First-principles data

Compound, Space group, System, Method, Result
GaCu2Rh, P4/mmm, +2% strain applied along the [110] axis, DFT (r2SCAN), mean density of states in a window of roughly ±0.2 eV centred on EF 0.225 states/eV per atom; mean carrier speed at the Fermi energy 6.810 10⁵ m/s; elastic strain energy 3.798 meV atom⁻¹; uniaxial stress (tension positive) 4.577 GPa
CuPdYLa, Amm2, -, optB88-vdW, mean density of states in a window of roughly ±0.2 eV centred on EF 0.835 states/eV per atom; mean carrier speed at the Fermi energy 3.578 10⁵ m/s
ZrMgSb, P4/nmm, -, WC, mean density of states in a window of roughly ±0.2 eV centred on EF 0.290 states/eV per atom
Ni5Sc, F-43m, under biaxial strain of +0.8% in the (111) plane, DFT (r2SCAN), mean density of states in a window of roughly ±0.2 eV centred on EF 1.323 states/eV per atom; elastic strain energy 1.634 meV atom⁻¹; average in-plane stress (σxx + σyy)/2 (tensile > 0) 2.576 GPa
Sn2Ag, Fm-3m, under biaxial strain of +1.6% in the (111) plane, r2SCAN+SOC, mean density of states in a window of roughly ±0.2 eV centred on EF 0.459 states/eV per atom; mean carrier speed at the Fermi energy 10.41 10⁵ m/s; average in-plane stress (σxx + σyy)/2 (tensile > 0) -0.166 GPa
Ru2Mo2CN, Pm, -, r2SCAN+SOC, mean density of states in a window of roughly ±0.2 eV centred on EF 0.514 states/eV per atom
Sn4Au2Pd, R-3m, +1% strain applied along the [0001] axis, HISS+SOC, mean density of states in a window of roughly ±0.2 eV centred on EF 0.345 states/eV per atom; elastic strain energy 0.554 meV atom⁻¹; uniaxial stress (tension positive) 0.913 GPa
Rh2MgIn, P4/mmm, -, HSE03, mean density of states in a window of roughly ±0.2 eV centred on EF 0.282 states/eV per atom; mean carrier speed at the Fermi energy 7.335 10⁵ m/s
SnAuLi, P63/mmc, -, hybrid DFT (HSE06), mean density of states in a window of roughly ±0.2 eV centred on EF 0.241 states/eV per atom
TlAuBa2O4, P4/mmm, -, DFT-PBEsol, mean density of states in a window of roughly ±0.2 eV centred on EF 0.043 states/eV per atom
ScInAuAl, Pmmm, on the lattice of ScInGaAl, DFT (r2SCAN), mean density of states in a window of roughly ±0.2 eV centred on EF 0.402 states/eV per atom
Sr2N2H, C2/c, -, DFT (LDA), mean density of states in a window of roughly ±0.2 eV centred on EF 0.398 states/eV per atom